Calculated properties

crystal & case & functional & remark & ²H quadrupolar coupling constant (C_Q) [MHz] & electric-field-gradient (EFG) asymmetry η \\
\hline
underdense amorphous InGaZnO4 of density 4.75 g/cm³ & H atom (of a hydroxyl; nearest O at 0.970 and 2.62 Å; its O has In at 2.18 Å (which has 5 O), In at 2.20 Å (6 O)) at interstitial H (charge +1; as a hydroxyl; nearest metals In at 2.6 Å, In at 2.6 Å, Ga at 2.8 Å, Zn at 3.4 Å and In at 3.5 Å) & HSE06 on r²SCAN geometries & such values missed their lab check, which had only other elements; a learned potential made the glass & 0.294 & 0.03 \\
glassy Ga2O3 & H atom (neighbours Ga at 1.66 Å (which has 2 O), Ga at 1.86 Å (4 O); nearest O at 2.31 and 2.52 Å) at an O vacancy holding one H (charge -1; as H on metal; the missing O was bonded to 4 Ga; nearest metals Ga at 1.9 Å, Ga at 2.1 Å, Ga at 2.2 Å, Ga at 2.3 Å and Ga at 3.2 Å) & DFT-r2SCAN & such values missed their lab check, which had only other elements; a learned potential made the glass; metals trap two of the electrons, and in HSE06 such forms are almost never as stable as charge +1 & 0.057 & 0.55 \\
amorphous Ga-Zn oxide (Ga:Zn = 1:5) & H atom (of a hydroxyl; nearest O at 0.979 and 1.99 Å; its O has Ga at 1.93 Å (which has 4 O), Zn at 2.12 Å (4 O), Zn at 2.37 Å (3 O)) at interstitial H (charge -1; as a hydroxyl; nearest metals Zn at 2.3 Å, Zn at 2.4 Å, Ga at 2.5 Å, Zn at 2.5 Å and Zn at 2.6 Å) & HSE06 on r²SCAN geometries & such values missed their lab check, which had only other elements; a learned potential made the glass; it may ionize in a larger cell; metals trap two of the electrons, and in HSE06 such forms are almost never as stable as charge +1; includes a lasting rearrangement of the glass & 0.251 & 0.02 \\
amorphous 4:1:1 indium-gallium-zinc oxide & H atom (of a hydroxyl; nearest O at 0.974 and 2.45 Å; its O has In at 2.20 Å (which has 6 O), Zn at 2.23 Å (4 O), In at 2.33 Å (6 O)) at interstitial H (charge +1; as a hydroxyl; nearest metals In at 2.6 Å, Zn at 2.6 Å, In at 2.7 Å, In at 2.8 Å and Ga at 3.2 Å) & HSE06 on r²SCAN geometries & such values missed their lab check, which had only other elements; a learned potential made the glass & 0.282 & 0.01 \\
amorphous In-Ga-Zn oxide (In:Ga:Zn = 10:1:1) & H atom (of a hydroxyl; nearest O at 0.970 and 2.33 Å; its O has Ga at 2.00 Å (which has 6 O), In at 2.17 Å (4 O)) at interstitial H (charge -1; as a hydroxyl; nearest metals In at 2.6 Å, Ga at 2.6 Å, Ga at 2.8 Å, In at 2.8 Å and In at 3.1 Å) & DFT-r2SCAN & such values missed their lab check, which had only other elements; a learned potential made the glass; it may ionize in a larger cell; metals trap two of the electrons, and in HSE06 such forms are almost never as stable as charge +1; includes a lasting rearrangement of the glass & 0.288 & 0.06 \\
amorphous 1:1:2 indium-gallium-zinc oxide & H atom (neighbours Zn at 1.71 Å (which has 3 O), In at 1.91 Å (5 O); nearest O at 2.65 and 2.67 Å) at interstitial H (charge -1; as H on metal; nearest metals Zn at 1.7 Å, In at 1.9 Å, Zn at 3.2 Å, Ga at 3.3 Å and Ga at 3.3 Å) & DFT-r2SCAN & such values missed their lab check, which had only other elements; a learned potential made the glass; usually not the lowest form at this charge & 0.074 & 0.05 \\
amorphous 2:1:2 indium-gallium-zinc oxide & H atom (of a hydroxyl; nearest O at 0.985 and 1.82 Å; its O has Zn at 2.11 Å (which has 4 O), In at 2.28 Å (5 O), In at 2.46 Å (5 O)) at an O vacancy holding two H (charge +2; as one H on metal and a hydroxyl; the missing O was bonded to 1 In, 1 Ga and 2 Zn; nearest metals Zn at 1.8 Å, Zn at 2.0 Å, Ga at 2.2 Å, In at 2.9 Å and Zn at 3.3 Å) & DFT-r2SCAN & such values missed their lab check, which had only other elements; a learned potential made the glass & 0.235 & 0.04 \\
amorphous indium-gallium oxide (3:1 In:Ga) & H atom (of a hydroxyl; nearest O at 0.994 and 1.68 Å; its O has Ga at 1.91 Å (which has 4 O), In at 2.22 Å (6 O), In at 2.27 Å (6 O)) at interstitial H (charge +1; as a hydroxyl; nearest metals Ga at 2.3 Å, In at 2.6 Å, In at 2.8 Å, In at 3.0 Å and In at 3.0 Å) & HSE06 on r²SCAN geometries & such values missed their lab check, which had only other elements; a learned potential made the glass & 0.212 & 0.07 \\
amorphous gallium-zinc oxide (2:1 Ga:Zn) & H atom (neighbours Ga at 1.60 Å (which has 3 O), Zn at 1.80 Å (3 O); nearest O at 2.75 and 2.75 Å) at interstitial H (charge -1; as H on metal; nearest metals Ga at 1.6 Å, Zn at 1.8 Å, Ga at 2.9 Å, Ga at 3.2 Å and Zn at 3.2 Å) & HSE06 on r²SCAN geometries & such values missed their lab check, which had only other elements; a learned potential made the glass; usually not the lowest form at this charge; includes a lasting rearrangement of the glass & 0.066 & 0.50 \\
amorphous 3:1:2 indium-gallium-zinc oxide & H atom (neighbours Ga at 1.59 Å (which has 3 O), In at 2.03 Å (4 O); nearest O at 2.55 and 2.80 Å) at an O vacancy holding one H (charge +1; as H on metal; the missing O was bonded to 1 In, 1 Ga and 2 Zn; nearest metals Ga at 1.7 Å, In at 2.2 Å, Zn at 2.9 Å, Zn at 3.0 Å and Zn at 3.0 Å) & LAK on r²SCAN geometries & such values missed their lab check, which had only other elements; a learned potential made the glass; includes a lasting rearrangement of the glass & 0.072 & 0.40 \\
amorphous 2:1:1 indium-gallium-zinc oxide & H atom (of a hydroxyl; nearest O at 0.989 and 1.77 Å; its O has Zn at 2.04 Å (which has 4 O), Zn at 2.18 Å (4 O), In at 2.18 Å (6 O)) at interstitial H (charge -1; as a hydroxyl; nearest metals In at 2.5 Å, Zn at 2.5 Å, In at 2.6 Å, In at 2.6 Å and Zn at 2.7 Å) & DFT-r2SCAN & such values missed their lab check, which had only other elements; a learned potential made the glass; metals trap two of the electrons, and in HSE06 such forms are almost never as stable as charge +1 & 0.220 & 0.08 \\
amorphous indium-zinc oxide (1:3 In:Zn) & H atom (of a hydroxyl; nearest O at 0.974 and 2.10 Å; its O has Zn at 2.16 Å (which has 4 O), In at 2.25 Å (5 O), Zn at 2.26 Å (5 O)) at interstitial H (charge +1; as a hydroxyl; nearest metals Zn at 2.2 Å, Zn at 2.3 Å, In at 2.7 Å, In at 2.8 Å and Zn at 2.9 Å) & HSE06 on r²SCAN geometries & such values missed their lab check, which had only other elements; a learned potential made the glass & 0.274 & 0.06 \\
amorphous 1:3:2 indium-gallium-zinc oxide & H atom (of a hydroxyl; nearest O at 0.982 and 1.74 Å; its O has Zn at 1.98 Å (which has 5 O), In at 2.15 Å (6 O)) at interstitial H (charge -1; as a hydroxyl; nearest metals Zn at 2.4 Å, In at 2.7 Å, In at 2.8 Å, Ga at 2.8 Å and Ga at 3.0 Å) & LAK on r²SCAN geometries & such values missed their lab check, which had only other elements; a learned potential made the glass; it may ionize in a larger cell; metals trap two of the electrons, and in HSE06 such forms are almost never as stable as charge +1 & 0.234 & 0.04 \\
amorphous In-Ga-Zn oxide (In:Ga:Zn = 2:2:1) & H atom (of a hydroxyl; nearest O at 0.969 and 2.12 Å; its O has Zn at 2.07 Å (which has 4 O), In at 2.22 Å (5 O), In at 2.32 Å (6 O)) at interstitial H (charge -1; as a hydroxyl; nearest metals Zn at 2.4 Å, Zn at 2.5 Å, In at 2.8 Å, In at 2.9 Å and In at 2.9 Å) & LAK on r²SCAN geometries & such values missed their lab check, which had only other elements; a learned potential made the glass; metals trap two of the electrons, and in HSE06 such forms are almost never as stable as charge +1; includes a lasting rearrangement of the glass & 0.286 & 0.05 \\
amorphous indium-zinc oxide (1:2 In:Zn) & H atom (neighbours In at 1.86 Å (which has 4 O), In at 1.99 Å (4 O); nearest O at 2.67 and 2.69 Å) at an O vacancy holding one H (charge +1; as H on metal; the missing O was bonded to 4 In; nearest metals In at 1.9 Å, In at 2.2 Å, In at 2.5 Å, Zn at 2.9 Å and In at 2.9 Å) & LAK on r²SCAN geometries & such values missed their lab check, which had only other elements; a learned potential made the glass & 0.052 & 0.31 \\
amorphous 3:1:1 indium-gallium-zinc oxide & H atom (of a hydroxyl; nearest O at 0.971 and 2.14 Å; its O has Ga at 2.03 Å (which has 6 O), In at 2.18 Å (4 O), In at 2.22 Å (6 O)) at interstitial H (charge -1; as a hydroxyl; nearest metals Ga at 2.3 Å, In at 2.5 Å, In at 2.5 Å, In at 2.8 Å and Ga at 2.9 Å) & LAK on r²SCAN geometries & such values missed their lab check, which had only other elements; a learned potential made the glass; it may ionize in a larger cell; metals trap two of the electrons, and in HSE06 such forms are almost never as stable as charge +1; includes a lasting rearrangement of the glass & 0.280 & 0.04 \\
amorphous indium-gallium oxide (1:1 In:Ga) & H atom (of a hydroxyl; nearest O at 0.980 and 2.14 Å; its O has In at 2.18 Å (which has 6 O), In at 2.22 Å (6 O), In at 2.38 Å (7 O)) at interstitial H (charge +1; as a hydroxyl; nearest metals In at 2.6 Å, In at 2.7 Å, In at 2.7 Å, In at 3.0 Å and Ga at 3.0 Å) & HSE06 on r²SCAN geometries & such values missed their lab check, which had only other elements; a learned potential made the glass; includes a lasting rearrangement of the glass & 0.255 & 0.01 \\
glassy In2O3 & H atom (of a hydroxyl; nearest O at 0.972 and 2.46 Å; its O has In at 2.24 Å (which has 5 O), In at 2.31 Å (6 O), In at 2.44 Å (5 O)) at interstitial H (charge -1; as a hydroxyl; nearest metals In at 2.6 Å, In at 2.7 Å, In at 2.7 Å, In at 3.2 Å and In at 3.2 Å) & HSE06 on r²SCAN geometries & such values missed their lab check, which had only other elements; a learned potential made the glass; it may ionize in a larger cell; metals trap two of the electrons, and in HSE06 such forms are almost never as stable as charge +1; includes a lasting rearrangement of the glass & 0.285 & 0.03 \\
amorphous 5:1:6 indium-gallium-zinc oxide & H atom (of a hydroxyl; nearest O at 0.991 and 1.71 Å; its O has Zn at 1.94 Å (which has 4 O), Zn at 2.22 Å (5 O), In at 2.26 Å (6 O)) at interstitial H (charge +1; as a hydroxyl; nearest metals Zn at 2.2 Å, Zn at 2.3 Å, Zn at 2.4 Å, In at 2.8 Å and In at 2.9 Å) & HSE06 on r²SCAN geometries & such values missed their lab check, which had only other elements; a learned potential made the glass & 0.213 & 0.06 \\
amorphous In-Ga oxide (In:Ga = 2:1) & H atom (of a hydroxyl; nearest O at 1.016 and 1.54 Å; its O has Ga at 1.91 Å (which has 4 O), Ga at 1.95 Å (5 O)) at interstitial H (charge +1; as a hydroxyl; nearest metals Ga at 2.3 Å, Ga at 2.5 Å, In at 2.7 Å, In at 3.1 Å and In at 3.3 Å) & HSE06 on r²SCAN geometries & such values missed their lab check, which had only other elements; a learned potential made the glass; includes a lasting rearrangement of the glass & 0.156 & 0.15 \\
amorphous 3:2:1 indium-gallium-zinc oxide & H atom (of a hydroxyl; nearest O at 1.019 and 1.58 Å; its O has Ga at 1.87 Å (which has 4 O), In at 2.07 Å (6 O)) at interstitial H (charge +1; as a hydroxyl; nearest metals Ga at 2.4 Å, In at 2.6 Å, In at 2.9 Å, In at 2.9 Å and In at 3.1 Å) & HSE06 on r²SCAN geometries & such values missed their lab check, which had only other elements; a learned potential made the glass; includes a lasting rearrangement of the glass & 0.152 & 0.12 \\